First-principles data

a B2 NdZn(100)/face-centered cubic Pd(100) junction was studied in r²SCAN+rVV10, where its ideal work of separation equals 4.28 J/m², its minimum interfacial distance equals 2.40 Å and its contact potential difference Φ(NdZn) − Φ(Pd) equals -0.970 eV. Within r²SCAN+rVV10, Pm-3m ThTe(100) on P63/mmc MoSe2(0001) (remark: this method failed a lab check: work of separation) is found to have an ideal work of separation of 1.68 J/m². Within r²SCAN+rVV10, a cubic InAs(111)A/rhombohedral MgTiO3(0001) junction, lattice match 2 is found to have an ideal work of separation of 0.942 J/m², a minimum interfacial distance of 2.37 Å and an interface dipole Δ of 1.00 eV. Within r²SCAN+rVV10, a cubic LaPd3(111)/rock-salt ThGe(100) junction, lattice match 2 is found to have an ideal work of separation of 2.16 J/m², a minimum interfacial distance of 2.60 Å and a contact potential difference Φ(LaPd3) − Φ(ThGe) of -0.198 eV.